Within r2SCAN, a (0 1 0) slab of KTaB2O6 (Pmn21, no. 31) is found to have a surface energy of 0.5 J m-2.